DFT results

1. hydrogen interstitial (H_i) in a-In-Ga-Sn-O with In:Ga:Sn = 1:1:1: DD-PBE0 (remark: a learned potential made the glass; not checked against measurements) σ[ε(+1/-1)] over sites (q = -1: hydride only) 0.18 eV
2. oxygen vacancy in amorphous mixed In–Nb oxide, metal ratio In:Nb = 5:1: DD-PBE0 (remark: a learned potential made the glass; not checked against measurements; single trapped electrons weren't searched, and may be lower in hybrids; some of its traps are shallow in r2SCAN, and may ionise in a larger cell; at some sites another trap is over 1 eV lower) standard deviation of the ε(+2/0) transition level across defect sites 0.44 eV, standard deviation of the (+2/0) charge transition level over sites, after any downhill hop in each charge state 0.51 eV
3. H_O in a-InSnO (In:Sn = 5:1): HSE06 (remark: a learned potential made the glass; not checked against measurements; the RPA puts such levels lower in energy; some of its traps are shallow in r2SCAN, and may ionise in a larger cell; leaves out sites that trap nothing; at some sites another trap is over 1 eV lower) standard deviation of the ε(+1/-1) transition level across defect sites 0.35 eV, standard deviation of the (+1/-1) charge transition level over sites, after any downhill hop in each charge state 0.47 eV
4. oxygen vacancy in amorphous mixed In–Y oxide, metal ratio In:Y = 5:1: r²SCAN (remark: a learned potential made the glass; not checked against measurements; the RPA puts such levels lower in energy; some of its traps are shallow in r2SCAN, and may ionise in a larger cell; leaves out sites that trap nothing; at some sites another trap is over 1 eV lower) standard deviation of the ε(+2/0) transition level across defect sites 0.46 eV, standard deviation of the (+2/0) charge transition level over sites, after any downhill hop in each charge state 0.60 eV, σ[ε(+2/0)] over sites, both charges kept on one site 0.55 eV
5. N_O in amorphous Ga-Zn oxide (Ga:Zn = 2:1): HSE06 (remark: a learned potential made the glass; not checked against measurements, and a related check on crystals missed; a single hole may be bound too weakly) standard deviation of the ε(+1/0) transition level across defect sites 0.29 eV, standard deviation of the ε(0/-1) transition level across defect sites 0.38 eV, standard deviation over sites of the (+1/0) transition level above the valence band maximum 0.29 eV, standard deviation over sites of the (0/-1) transition level above the valence band maximum 0.47 eV
6. an O vacancy holding one H in amorphous In-Ga-Sn oxide (In:Ga:Sn = 4:1:1): HSE06 (remark: a learned potential made the glass; not checked against measurements; the RPA puts such levels lower in energy; some of its traps are shallow in r2SCAN, and may ionise in a larger cell; leaves out sites that trap nothing; at some sites another trap is over 1 eV lower) standard deviation of the ε(+1/-1) transition level across defect sites 0.28 eV, standard deviation of the (+1/-1) charge transition level over sites, after any downhill hop in each charge state 0.41 eV
7. H at an interstitial site in amorphous In-Si oxide (In:Si = 14:1 at. ratio): DD-PBE0 (remark: a learned potential made the glass; not checked against measurements) σ[ε(+1/-1)] over sites (q = -1: hydride only) 0.16 eV
8. V_O containing one H in amorphous In_3Si_1Zn_2O_x: r²SCAN (remark: a learned potential made the glass; not checked against measurements; the RPA puts such levels lower in energy; some of its traps are shallow in r2SCAN, and may ionise in a larger cell; at some sites another trap is over 1 eV lower) standard deviation of the ε(+1/-1) transition level across defect sites 0.23 eV, standard deviation of the (+1/-1) charge transition level over sites, after any downhill hop in each charge state 0.22 eV